DFT results

Task: estimate the PBEsol result for a (100)-oriented surface of AgCu2Sn [Pmn21, orthorhombic] (8.9 Å slab).
Answer: mean distance to the nearest neighbour 2.645 Å, distance between the film's outermost nuclei 6.923 Å and shortest distance between two atoms 2.581 Å

Q: What does r²SCAN give for Ge substituting for Al (next to 9 Al and 4 Rh) in RhCuAl6 [P4/mmm] (1 in 24) (remark: doubtful)?
A: The density of states within about 0.4 eV of the Fermi level is 0.384 states/eV per atom.

Q: What does r²SCAN give for a neutral C vacancy (next to 1 Nb and 5 Ta) in Ta3NbC4 [I4/mmm] (32-atom cell, from the pure elements) (remark: doubtful)?
A: The formation energy is 0.8 eV.

Q: What does rev-vdW-DF2 give for a sheet of beta-H2CdO2 (3L)?
A: The cleavage energy is 0.5 J/m².